First-principles data

Calculations on the reaction HfCl4 → HfCl3* + Cl* (dissociative adsorption) on bare InAs film surface, (110) orientation (surface supercell of 1.57 nm²) with r²SCAN+rVV10 yield a Hf-As distance at the transition state (a bond that the reaction forms) of 2.57 Å, a Cl-In distance at the transition state (a bond that the reaction forms) of 2.42 Å, a Hf-Cl distance at the transition state (a bond that the reaction breaks) of 3.73 Å and a lower bound on the transition state's imaginary frequency of 43 cm-1.